Sc3NiCu2 (Cmmm), (010) surface, 20.2 Å film; hybrid DFT (HSE06); calculated band gap 0.00 eV
ScHfCu (I4mm), (110) surface, 8.9 Å film; DFT (r2SCAN); calculated band gap 0.00 eV
(1 1 0) CrW4V5 surface (No. 123), slab thickness = 4.3 Å; HSE12s; calculated band gap 0.00 eV
HfPt3Pd4 (Immm), (010) surface, 8.0 Å film; hybrid DFT (HSE06); calculated band gap 0.00 eV
(1 0 0) Ag2GeTe3 surface (No. 44), slab thickness = 8.9 Å; HSE12s+SOC; calculated band gap 0.95 eV; vs experiment: bulk Ag2GeTe3 (phase not stated): band gap 0.25 eV (electrical)
CdCN2 (I-42d), (110) surface, 13.8 Å film; hybrid DFT (HSE06); calculated band gap 3.42 eV
(1 0 0) Si3Ge2Sn surface (No. 119), film thickness: 8.0 Å, termination: H; WC; calculated band gap 0.78 eV
(10-10) RuV3Zr2 surface (No. 194), slab thickness = 4.5 Å; SG4; calculated band gap 0.00 eV
Zn3SSeTe (Imm2), (100) surface, 6.1 Å film; HSE06@PBE; calculated band gap 2.39 eV
MgIr8 (I4/mmm), (100) surface, 8.2 Å film; hybrid DFT (HSE06); calculated band gap 0.00 eV
(0 1 0) ordered CdS0.2Se0.4Te0.4 surface (No. 8), slab thickness = 6.6 Å; hybrid DFT (HSE06); calculated band gap 2.28 eV
HgBa2CuO4 (P4/mmm); DFT (PBEsol); calculated band gap 0.00 eV
LiBa2AgP2 (P-6m2), (11-20) surface, 11.1 Å film; DFT (r2SCAN); calculated band gap 0.86 eV
(1 0 0) BiZrY surface (No. 139), slab thickness = 4.3 Å; DFT (PBEsol); calculated band gap 0.00 eV
(0 1 0) GaIr2YCa surface (No. 44), slab thickness = 8.6 Å; HSEsol; calculated band gap 0.00 eV
(11-20) Pb3MgS4 surface (No. 166), slab thickness = 10.1 Å; HISS; calculated band gap 1.24 eV